Calculated properties

1. alpha-Al2O3 (R-3c), Pd on Al's site, net spin 2 μB at charge -1 and 1 μB at charge -2: r2SCAN meta-GGA (remark: from an extrapolated curve; such barriers missed their lab check, and real ones can be far lower) classical barrier for electron capture at charge state -1 (configuration-coordinate diagram) 0.06 eV
2. monoclinic HfO$_2$, $\mathrm{Ti_{i}}$, total magnetization (μB): 1 for q = +3, 0 for q = +2: DD-r2SCAN (remark: the spin is unsure; a lower electronic state was found; such barriers missed their lab check, and real ones can be far lower) classical barrier for electron capture at charge state +3 (configuration-coordinate diagram) 1.10 eV, electron capture barrier from Marcus theory (initial charge state +3) 0.88 eV
3. α-quartz SiO2 (P3221), As on O's site, net spin 0 μB at charge +1 and 1 μB at charge 0: HISS (remark: the spin is unsure; a lower state was found; such barriers missed their lab check, and real ones can be far lower) ΔE$_b$ for hole capture, q = 0 (classical, from potential energy curves along the configuration coordinate) 1.50 eV, Marcus barrier for hole capture in charge state 0 0.99 eV
4. diamond cubic Si (Fd-3m), S on Si's site next to interstitial C, net spin 1 μB at charge +1 and 0 μB at charge 0: DD-r2SCAN (remark: the same atoms are lower as another defect; from an extrapolated curve; such barriers missed their lab check, and real ones can be far lower) ΔE$_b$ for hole capture, q = 0 (classical, from potential energy curves along the configuration coordinate) 0.01 eV
5. wurtzite GaN (P6$_3$mc), $\mathrm{Pt_{Ga}}$, total magnetization (μB): 2 for q = +1, 3 for q = 0: HSE06 hybrid DFT (remark: from an extrapolated curve; such barriers missed their lab check, and real ones can be far lower) ΔE$_b$ for hole capture, q = 0 (classical, from potential energy curves along the configuration coordinate) 0.12 eV
6. InGaZnO4 (P2/m), interstitial F, with its cations ordered, net spin 3 μB at charge +2 and 2 μB at charge +1, in a metastable form at charge +1: HISS (remark: the same atoms are lower as another defect; from an extrapolated curve; such barriers missed their lab check, and real ones can be far lower) classical barrier for electron capture at charge state +2 (configuration-coordinate diagram) 0.59 eV, electron capture barrier from Marcus theory (initial charge state +2) 0.78 eV, Marcus barrier for hole capture in charge state +1 0.14 eV
7. 4H-SiC (P63mc), interstitial B, net spin 1 μB at charge 0 and 0 μB at charge -1: r2SCAN meta-GGA (remark: one charge is never the lowest (negative U); such barriers missed their lab check, and real ones can be far lower) classical barrier for electron capture at charge state 0 (configuration-coordinate diagram) 0.01 eV, electron capture barrier from Marcus theory (initial charge state 0) 0.00 eV, ΔE$_b$ for hole capture, q = -1 (classical, from potential energy curves along the configuration coordinate) 2.25 eV, Marcus barrier for hole capture in charge state -1 0.44 eV
8. C (Fd$\bar{3}$m), $\mathrm{Hf_{C}}$, total magnetization (μB): 0 for q = 0, 1 for q = -1: r2SCAN meta-GGA (remark: the carrier changes its orbital on the way; one charge would lose its carrier to a band; from an extrapolated curve; such barriers missed their lab check, and real ones can be far lower) classical barrier for electron capture at charge state 0 (configuration-coordinate diagram) 0.13 eV